First-principles data

[DFT-PBEsol] Ga6Hf10N (11-20) surface [P-31m, trigonal], 7.9 Å film: calculated bandgap = 0.00 eV
[PBEsol+DMFT] AlPdRhZn (110) surface [P4mm, tetragonal], 4.3 Å film: calculated bandgap = 0.00 eV
[DFT (r2SCAN)] Pt2Ni3Al5 [P2/m]: calculated bandgap = 0.00 eV
[HSE06+D3(BJ)] Hf2Se2Te4Ti [C2/m, monoclinic], two-dimensional (2D) nanosheet, 2 layers: calculated bandgap = 0.00 eV
[HSE12s+SOC] AgSSb (100) surface [Pnma, orthorhombic], 18.5 Å film: calculated bandgap = 0.88 eV
[PBEsol+DMFT] Ti6Co5Cu [Immm], (001) surface, 6.3 Å film: calculated bandgap = 0.00 eV
[DFT-PBEsol] C2La3Si2 (100) surface [I4/mmm, tetragonal], 9.5 Å film: calculated bandgap = 0.00 eV
[DFT (r2SCAN)] FeOs3In12 [Amm2]: calculated bandgap = 0.46 eV
[DFT (LDA)] AlLa2Si (010) surface [Pmc2_1, orthorhombic], 6.1 Å film: calculated bandgap = 0.00 eV
[hybrid DFT (HSE06)] Ge2Nb2Ni [C2/m, monoclinic]: calculated bandgap = 0.00 eV
[HISS] Co2Si2Y [I4/mmm, tetragonal]: calculated bandgap = 0.00 eV
[hybrid DFT (HSE06)] CuHfZn [P-62m, hexagonal]: calculated bandgap = 0.00 eV
[sX-LDA] BaN2Zr, (100)-oriented slab, about 10 Å thick, with Sr for the outermost Ba: calculated bandgap = 1.67 eV
[hybrid DFT (HSE06)] MgPd2Sr (11-20) surface [R-3m, rhombohedral], 6.8 Å film: calculated bandgap = 0.00 eV
[DFT (r2SCAN)] VW8 [I4/mmm], (110) surface, 13.3 Å film: calculated bandgap = 0.00 eV
[SCAN+rVV10] LaAu [Pnma], (001) surface, 11.8 Å film: calculated bandgap = 0.00 eV
[hybrid DFT (HSE06)] Cd4Te5Zn (010) surface [Cm, monoclinic], 4.5 Å film: calculated bandgap = 2.81 eV; vs experimental value: Cd0.8Zn0.2Te (alloy, F-43m): optical gap 1.57 eV (300 K, transmission cut-on energy, optical transmission)
[GW (G0W0@r²SCAN)] Ag5Na7O16Sb4 [P2, monoclinic]: calculated bandgap = 2.21 eV
[hybrid DFT (HSE06)] BaIn6Pt4 (100) surface [I-42m, tetragonal], 10.6 Å film: calculated bandgap = 0.00 eV
[HISS] Co2NiAl3 [P3m1]: calculated bandgap = 0.00 eV
[BEEF-vdW] Ge2IrPt [P2_1/m, monoclinic]: calculated bandgap = 0.00 eV
[rVV10] Pb4STe3 [P-1, triclinic]: calculated bandgap = 0.61 eV
[DFT (r2SCAN)] GeNiRu2Si2 (110) surface [P4/mmm, tetragonal], 8.4 Å film: calculated bandgap = 0.00 eV
[HISS+SOC] Ca2RaSb2 [P-3m1, trigonal]: calculated bandgap = 1.86 eV
[DFT-PBEsol] AlInSr6 [I4/mmm, tetragonal]: calculated bandgap = 0.00 eV
[HISS+SOC] NbSnTa [I4mm, tetragonal]: calculated bandgap = 0.00 eV
[hybrid DFT (HSE06)] ClO3Tl [R3m, rhombohedral] (remark: doubtful: it relaxed to a cell whose proportions differ from the given one's by over 8%): calculated bandgap = 5.48 eV
[HSEsol] Ag3Al2Cu (110) surface [P4mm, tetragonal], 8.6 Å film: calculated bandgap = 0.00 eV
[hybrid DFT (HSE06)] Al5MnRh6 (010) surface [Cmmm, orthorhombic], 12.6 Å film: calculated bandgap = 0.00 eV
[hybrid DFT (HSE06)] CoMo2Nb2Ti [I4/mmm, tetragonal]: calculated bandgap = 0.00 eV
[HSEsol] Sn2SrZn2 [P2_1/m, monoclinic]: calculated bandgap = 0.00 eV
[r²SCAN+rVV10] CoFe2Ni3 (100) surface [Cmmm, orthorhombic], 3.5 Å film: calculated bandgap = 0.00 eV